## bare monoclinic-phase ZrO₂ (1̄11) substrate, Si atom (bonded to 4 Cl, and to O of the surface) of intact adsorbed SiCl4, surface coverage 0.75 nm⁻²
HSE06 ΔSCF on r2SCAN+rVV10 geometries results
remark: its lab check passed, but had no case like this; at best metastable, as a reacted form is lower
Si 2p3/2 binding energy (referenced to the vacuum level of the adsorbate-free surface, calibrated to one measured line): 108.28 eV

## free-standing α-PbO₂-type (Pbcn) GeO₂(110) slab with 4 cation layers, H₂O adsorbed on both surfaces at 3 per 33 Å² each, indexed to lattice parameters 4.3, 5.3 and 4.8 Å
one-shot HSE06 on r2SCAN+rVV10 orbitals and geometries results
remark: not checked against measurements; some molecules are loosely bound and turn easily; sensitive to the arrangement of H; the k-mesh can miss a band edge
ionisation potential averaged over the two faces: 8.87 eV
electron affinity χ (two-surface average): 4.33 eV
calculated energy gap (counting any surface states): 4.5 eV

## an O vacancy near the interface of SiO2 on the polar faces of GaN, 3.0 Å into the amorphous SiO2 from interface 1, the Ga face, (0001), of GaN against SiO2, total charge +1, reaction: Si-H-Si → Si-Si + H on a nearby anion
r2SCAN + harmonic transition-state theory results
remark: one path at one site in one model; the products have a lower arrangement; only H's modes are counted; no tunnelling; not checked against measurements
H/D KIE for the reverse step at 125 °C: 4.3
H/D KIE for the reverse step at 400 °C: 2.5

## sinoite (Si₂N₂O), P_{Si}-Al_{Si} associate, charge +1, spin 1/2, about C1 symmetry, nucleus: N with 2 Si at 1.69 to 1.71 Å and 1 Al at 1.80 Å, 2.88 Å from the atom with the most spin
DD-PBE0 on HSE06 geometries results
isotropic part of the nitrogen-14 hyperfine tensor: 5.59 MHz
dipolar hyperfine coupling T of ¹⁴N (A∥ = A_iso + 2T): 2.73 MHz
¹⁴N nuclear quadrupole coupling constant: -1.37 MHz
spin density integrated over the atom's Voronoi cell: 0.049 electrons